Computed values

We ran PET-OMat-S (machine-learned potential) on LaAg2AlPb (P4/mmm) (2 + 2 superlattice) and found that its VRH shear modulus G is 20.71 GPa, its aggregate Young's modulus Y (VRH) is 55.92 GPa, its ν_VRH is 0.350, its speed of sound (longitudinal, polycrystalline) is 3.342 km/s, its polycrystalline shear wave velocity is 1.606 km/s and its Debye characteristic temperature from elastic data is 185.5 K.